Simulation summary

When Rb6BaBr8 (Fm-3m) is calculated with r2SCAN+rVV10 shifted to the HSE06 gap, the photon energy hν at the 10 per micron onset of direct absorption is 6.45 eV, the 589 nm absorption coefficient due to k-conserving transitions is 0.00 per μm and the photovoltaic efficiency limit of a 0.5 μm film from direct optical transitions is 0.0 %.